Sc₆ReO₁₂ [#148] by r2SCAN -> theoretical band gap 0.57 eV
Zr₄NbC₅ [#166] by r2SCAN -> theoretical band gap 0.00 eV
CdGa4As4S [R3m] by DD-RSH-CAM with spin-orbit coupling -> theoretical band gap 1.39 eV
rock-salt barium telluride [#225] by HSEsol -> theoretical band gap 2.17 eV